| formula | case | method | remark | Ru 3d5/2 core-level shift with respect to the substrate line [eV] | initial-state contribution to the Ru 3d5/2 core-level shift relative to the substrate peak [eV] | core-hole screening contribution to the Ru 3d5/2 BE shift relative to the substrate signal [eV] |
|---|---|---|---|---|---|---|
| bare RuAl(110) | surface Ru atom (bonded to 6 Al and 4 Ru, and to O of the adsorbate; 0.1 Å above the adsorbate-free surface's top heavy atom) beside reacted MoO2Cl2 (split into Cl2MoO (on Al and Ru) and O (on Al and Ru)), coverage 1.00 per nm² | r2SCAN ΔSCF on r2SCAN+rVV10 geometries | its lab check passed, but had no case like this; other products may be lower | 0.06 | 0.23 | -0.17 |